DFT results

Calculations on Cu on B's site in BN in F-43m (charge +1, spin 3/2, about Td symmetry, nucleus: B with 4 N at 1.55 to 1.56 Å, 5.13 Å from the atom with the most spin, mean of 12 alike) with DD-PBE0 on HSE06 geometries yield a ¹¹B Fermi contact term A_iso of 0.12 MHz, an A_dip(¹¹B) (A∥ = A_iso + 2A_dip) of 0.30 MHz, a ¹¹B quadrupolar coupling constant CQ of -0.08 MHz and a spin density integrated over the atom's Voronoi cell of 0.003 electrons.